Calculated properties

| Crystal | Symmetry | System | Functional | Result |
|---|---|---|---|---|
| (010) SrFe(PO₄)F₂ surface | No. 14 | O-terminated, with Sr beneath | r²SCAN+U | sphere-integrated magnetic moment of the topmost iron atoms 4.01 Bohr magnetons |
| diamond cubic Si | - | complex of bismuth on a lattice site and chlorine in an interstitial position (Bi_Si–Clᵢ) | HSE06 | magnetic moment (q = 0) 0 Bohr magnetons |